Computed values

r2SCAN run on substitutional W (for Cu) at the Al-terminated θ-CuAl2 (001) ‖ TiN (001) coincidence-site interface, one solute atom per 0.72 nm², with TiN strained 0.3% and 0.3% to fit a 1:4 surface-cell match at 0° rotation (remark: not checked against measurements; an idealized interface, with no sites tried inside the TiN; may depend strongly on the coverage) finished: free-surface segregation energy from a substitutional site in bulk CuAl2 (negative if bound) (solute on the TiN fracture surface) = 4.34 eV